First-principles data

Sc3Mn2IrSnGe2 (Amm2, no. 38), [010] axis strained uniaxially by +4.5% by DFT-PBEsol => net magnetization 0.65 μ_B/atom